Pt₄Sn [Imma, orthorhombic] by r2SCAN+SOC -> density of states within about 0.2 eV of the Fermi level 0.584 states/eV per atom
Fe3Sn [P63/mmc], (10-10) surface, 4.6 Å film by GGA-PBEsol -> density of states within about 0.2 eV of the Fermi level 0.893 states/eV per atom, spin polarisation near the Fermi level -31.28 %, largest spin moment on one atom 2.508 μB
InAu₂SnBi (0 1 0) surface [C2/m, monoclinic], thickness t = 8.9 Å by HSE (remark: doubtful) -> density of states within about 0.2 eV of the Fermi level 0.241 states/eV per atom
TiNbMnRu, thin (110)-oriented layer, about 9 Å thick, with rhenium in place of the outermost manganese by rev-vdW-DF2 -> density of states within about 0.2 eV of the Fermi level 0.809 states/eV per atom
iron disilicide (1 1 0) surface [Fm-3m, cubic], thickness t = 3.8 Å by r²SCAN -> density of states within about 0.2 eV of the Fermi level 0.423 states/eV per atom
LaPt4CuGa2 [R-3m], (11-20) surface, 6.4 Å film by r²SCAN -> density of states within about 0.2 eV of the Fermi level 0.503 states/eV per atom
Sc₅RhGa₄ (1 1 0) surface [P4/mmm, tetragonal], thickness t = 9.3 Å by DFT-LDA -> density of states within about 0.2 eV of the Fermi level 0.770 states/eV per atom
trinickel phosphide (0 0 1) surface [Cmcm, orthorhombic], thickness t = 16.4 Å by HSE -> density of states within about 0.2 eV of the Fermi level 0.350 states/eV per atom
Zr₂Ge (0 0 1) surface [P4/nmm, tetragonal], thickness t = 7.7 Å by r²SCAN -> density of states within about 0.2 eV of the Fermi level 1.289 states/eV per atom
Ta₂TiSiC₄ [P3m1, trigonal] by HSE -> density of states within about 0.2 eV of the Fermi level 0.353 states/eV per atom
La₃P₂S (11-20) surface [P-3m1, trigonal], thickness t = 6.3 Å by TM -> density of states within about 0.2 eV of the Fermi level 0.461 states/eV per atom
MgPd₅Ag₄ (1 0 1) surface [P4/mmm, tetragonal], thickness t = 9.3 Å by GGA-PBEsol -> density of states within about 0.2 eV of the Fermi level 0.429 states/eV per atom
Au₄Cu₂Zn₃ (0 0 1) surface [C2/m, monoclinic], thickness t = 11.8 Å by GGA-PBEsol (remark: doubtful: the k-mesh, or the interpolation on it, may be too coarse) -> density of states within about 0.2 eV of the Fermi level 0.269 states/eV per atom
Ti2NbCN2 [I4mm], (110) surface, 8.6 Å film by HSE12+SOC -> density of states within about 0.2 eV of the Fermi level 0.248 states/eV per atom
discandium carbide (10-11) surface [R-3m, rhombohedral], thickness t = 14.1 Å by HSE -> density of states within about 0.2 eV of the Fermi level 0.590 states/eV per atom
CaCu2As2 [P4/nmm], (100) surface, 6.2 Å film by r²SCAN -> density of states within about 0.2 eV of the Fermi level 0.524 states/eV per atom
Hf2VZn [P4/mmm], (110) surface, 16.2 Å film by HSE -> density of states within about 0.2 eV of the Fermi level 0.482 states/eV per atom, spin polarisation near the Fermi level -22.30 %, largest spin moment on one atom 2.379 μB
VCo₃Ga₂ (1 1 0) surface [P4/mmm, tetragonal], thickness t = 11.4 Å by r²SCAN -> density of states within about 0.2 eV of the Fermi level 0.742 states/eV per atom
Sc₅Co₄Ga [P4/mmm, tetragonal] by HSE -> density of states within about 0.2 eV of the Fermi level 0.292 states/eV per atom, largest spin moment on one atom 1.468 μB
CeRuSn (0 1 0) surface [C2/m, monoclinic], thickness t = 4.8 Å by GGA-PBEsol -> density of states within about 0.2 eV of the Fermi level 1.106 states/eV per atom
Zr₂BN [Cmcm, orthorhombic] by HISS -> density of states within about 0.2 eV of the Fermi level 0.239 states/eV per atom
NbMo₄, thin (010)-oriented layer, around 9 Å thick, {110} surface in the parent cubic setting, substitutional Re on the outermost Mo sites by HSE -> density of states within about 0.2 eV of the Fermi level 0.637 states/eV per atom
LaCuAuGe₂ (1 0 0) surface [I-4m2, tetragonal], thickness t = 6.4 Å by HSE -> density of states within about 0.2 eV of the Fermi level 0.413 states/eV per atom
Co2Ag3Cu [P3m1], (11-20) surface, 5.4 Å film by HSE12s -> density of states within about 0.2 eV of the Fermi level 0.247 states/eV per atom, spin polarisation near the Fermi level -5.82 %, largest spin moment on one atom 2.041 μB
TiV2 [P63/mmc], (10-10) surface, 4.3 Å film by DFT-LDA -> density of states within about 0.2 eV of the Fermi level 1.565 states/eV per atom
Sc₂NiIn₂Sn₄ [Cmmm, orthorhombic] by r2SCAN+rVV10 -> density of states within about 0.2 eV of the Fermi level 0.503 states/eV per atom
PdAuIn₂, thin (110)-oriented layer, about 12 Å thick, with antimony in place of the outermost indium by r²SCAN (remark: doubtful) -> density of states within about 0.2 eV of the Fermi level 0.295 states/eV per atom
Nb₅TiC₆ (0 1 0) surface [C2/m, monoclinic], thickness t = 9.4 Å by BEEF-vdW -> density of states within about 0.2 eV of the Fermi level 0.414 states/eV per atom
Ti₂In [P6₃/mmc, hexagonal] by HSE -> density of states within about 0.2 eV of the Fermi level 0.729 states/eV per atom
SrLa₄Pt₄ [I4/m, tetragonal] by GGA-PBEsol -> density of states within about 0.2 eV of the Fermi level 0.606 states/eV per atom, shear modulus (Hill average) 20.97 GPa, Young's modulus (Hill average) 55.65 GPa, elastic constant C11 84.20 GPa, elastic constant C12 33.59 GPa, elastic constant C13 32.16 GPa
FeCo₄Ni (11-20) surface [P3m1, trigonal], thickness t = 7.4 Å by GGA-PBEsol (remark: doubtful: two programs disagree under PBEsol) -> density of states within about 0.2 eV of the Fermi level 1.121 states/eV per atom
Fe₄PtPd₂Ni₃ (1 1 0) surface [P4mm, tetragonal], thickness t = 7.4 Å by r²SCAN -> density of states within about 0.2 eV of the Fermi level 0.722 states/eV per atom, spin polarisation near the Fermi level -67.76 %, largest spin moment on one atom 3.359 μB